## Ca-Rh-Zn-Ga compound CaRh3ZnGa (P-6m2)
DFT (r2SCAN) results
ωp: 4.43 eV
r.m.s. Fermi speed: 5.23 ×10⁵ m/s
product of electrical resistivity ρ and carrier mean free path λ: 14.3 ×10⁻¹⁶ Ω m²
min. plasma freq.: 3.45 eV
highest plasma frequency ωp in any direction: 5.92 eV
electrical resistivity times electron mean free path (ρ·λ) for transport along the best axis: 9.29 ×10⁻¹⁶ Ω m²

## La-In-Al compound LaInAl (P-6m2)
DFT (r2SCAN) results
ωp: 3.65 eV
r.m.s. Fermi speed: 5.30 ×10⁵ m/s
product of electrical resistivity ρ and carrier mean free path λ: 20.3 ×10⁻¹⁶ Ω m²
min. plasma freq.: 3.04 eV
highest plasma frequency ωp in any direction: 3.92 eV
electrical resistivity times electron mean free path (ρ·λ) for transport along the best axis: 18.3 ×10⁻¹⁶ Ω m²